Task: estimate the vdW-DF2 result for intermetallic PdNi$_{2}$(10$\bar{1}$0) surface (space group P$\bar{3}$m1) (film 9.0 angstroms in thickness).
Answer: DOS within ~0.2 eV of E$_{F}$ 1.660 states/eV per atom, spin polarization P close to the Fermi level -67.85 % and maximum local spin moment 0.782 Bohr magnetons

Q: What does r2SCAN give for the (001) surface of Ni4Au2Si7 (space group C2/m) (14.9 Å film)?
A: The DOS within ~0.2 eV of E$_{F}$ is 0.352 states/eV per atom.

Q: What does LDA give for intermetallic Ni$_{3}$Cu$_{2}$Ga (space group Cmmm)?
A: The DOS within ~0.2 eV of E$_{F}$ is 0.568 states/eV per atom.

Task: estimate the PBEsol result for intermetallic La$_{3}$FeAu(010) surface (space group C2/m) (film 5.7 angstroms in thickness).
Answer: DOS within ~0.2 eV of E$_{F}$ 0.957 states/eV per atom and maximum local spin moment 0.000 Bohr magnetons

Q: What does PBEsol give for the (10$\bar{1}$0) surface of hafnium chromium boride (Hf$_{2}$CrB$_{6}$) (space group P6/mmm) (film 13.8 angstroms in thickness)?
A: The DOS within ~0.2 eV of E$_{F}$ is 0.285 states/eV per atom, the spin polarization P close to the Fermi level is 15.75 % and the maximum local spin moment is 1.517 Bohr magnetons.

Task: estimate the r2SCAN result for the (110) surface of Zr2RuZn (space group P4/mmm) (11.5 Å film).
Answer: DOS within ~0.2 eV of E$_{F}$ 0.520 states/eV per atom

Task: estimate the AM05 result for intermetallic LaRuCo$_{2}$(11$\bar{2}$0) surface (space group R3m) (film 4.1 angstroms in thickness).
Answer: DOS within ~0.2 eV of E$_{F}$ 1.666 states/eV per atom, spin polarization P close to the Fermi level -48.46 % and maximum local spin moment 1.821 Bohr magnetons

Task: estimate the PBEsol result for intermetallic Rh$_{2}$Co$_{3}$(10$\bar{1}$1) surface (space group R$\bar{3}$m) (film 8.9 angstroms in thickness).
Answer: DOS within ~0.2 eV of E$_{F}$ 1.387 states/eV per atom, spin polarization P close to the Fermi level -29.10 % and maximum local spin moment 1.909 Bohr magnetons